{"compound": "low-cristobalite SiO2(101) (single-silanol coverage: 4.9 nm⁻²)", "system": "band of the O-H stretch of hydrogen-bonded OH bonded to Si (the higher in wavenumber of 2 such; one mode per cell) at the reacting site before the step Ge-O-H* + Hf(NMe2)4 → Ge-O-Hf(NMe2)3* + HNMe2 (earlier: GeCl4 binds at O-H and loses Cl as HCl, then H2O replaces the grafted group's Cl with OH, releasing HCl (three times)), 1.6 nm² cell", "method": "rev-vdW-DF2", "d_avg of the bonds involved in the stretching mode [Å]": 0.984}